First-principles data

compound; space group; system; theory; remark; smallest-magnitude principal value of the ¹⁴N hyperfine tensor [MHz]; ¹⁴N A-tensor eigenvalue of intermediate magnitude [MHz]; A(¹⁴N) principal value (largest in magnitude) [MHz]; core-polarization correction to the ¹⁴N Fermi-contact hyperfine coupling [MHz]
hexagonal GaN; -; vacancy-Al pair (VGa–AlGa), charge -2, spin 1/2, about C1 symmetry, nucleus: N with 4 Ga at 1.94 to 1.96 Å, 2.97 Å from the atom with the most spin; DFT-HSE06; -; 2.86; 2.87; 8.96; -1.90
beta-Si3N4; -; Au on the Si site (AuSi), charge 0, spin 1/2, about C1 symmetry, nucleus: N with 2 Si at 1.73 to 1.74 Å and 1 Au at 2.05 Å, 3.05 Å from the atom with the most spin; DFT-HSE06; the ground state is unsure; 5.01; 7.48; 26.6; -5.39
h-BN; -; nitrogen–boron divacancy (VN–VB), at the measured lattice, charge -1, spin 1/2, about C2v symmetry, nucleus: N with 3 B at 1.43 to 1.47 Å, 2.49 Å from the atom with the most spin, mean of 2 alike; DFT-HSE06; -; 5.89; 5.92; 9.31; -0.93
sinoite (Si2N2O); -; O vacancy (VO), charge +1, spin 1/2, about Cs symmetry, nucleus: N with 3 Si at 1.69 to 1.75 Å, 1.69 Å from the atom with the most spin, mean of 2 alike, the higher in isotropic coupling's size of 2 such; DFT-HSE06; this charge is never the stable one; 10.1; 10.3; 18.6; -2.53
wurtzite AlN; P63mc; N interstitial (N_i), charge +2, spin 1/2, about C1 symmetry, nucleus: N with 4 Al at 1.82 to 1.91 Å, 3.64 Å from the atom with the most spin; DFT-HSE06; -; 3.52; 3.55; 8.11; -1.36